* WF6 adsorbed on GaAs(100)-(2×2), ending in As dimers with one H each, coverage 0.78 per nm², intact: ωB97M-V//r2SCAN+rVV10 (remark: not checked against measurements) adsorption energy E_ads (negative = exothermic) -0.38 eV
* wurtzite AlN [P63mc], Zr on Al's site, charge 0, spin 1/2, about Cs symmetry, nucleus: N with 3 Al at 1.87 Å and 1 Zr at 2.22 Å, 2.22 Å from the atom with the most spin: r2SCAN on HSE06 geometries ¹⁴N quadrupole coupling constant e²qQ/h 0.45 MHz, net spin within the atom's Voronoi cell 0.053 electrons
* amorphous phase of In-Ga-Zn-O with 1:4:1 cation stoichiometry, O atom (bonded to 1 In and 2 Ga; 3.45 Å from the defect) at interstitial H (charge +1; as a hydroxyl; nearest metals Ga at 2.4 Å, Ga at 2.4 Å, Ga at 2.7 Å, In at 3.1 Å and Ga at 3.1 Å): r²SCAN (remark: not checked against measurements; a learned potential made the glass; without the cell's charged background, about 0.2 eV higher per unit of positive charge; with the core hole its sign may differ) O 1s BE shift (initial state only) vs. mean O BE of the defect-free film 0.56 eV, initial-state ΔBE(O 1s) vs. the same atom without the defect 0.50 eV
* (101) surface of α-cristobalite SiO2 with 4.9 chlorine atoms per square nanometer, etch step (*O)3SiCl + HCl(g) + H2O(g) → (*O)2SiCl2 + *OH + H2O(g) (HCl breaking the Si-O back bond, with H2O as the proton's relay), 1.63 nm² cell: r2SCAN+rVV10 Si-Cl distance at the transition state (a bond that the reaction forms) 2.08 Å, transition-state O-H distance, shorter of the two bonds made 0.96 Å, transition-state O-H distance, longer of the two bonds made 1.00 Å, scissile Cl–H bond length in the transition structure 3.49 Å, scissile O–H bond length in the transition structure 1.62 Å, scissile Si–O bond length in the transition structure 2.31 Å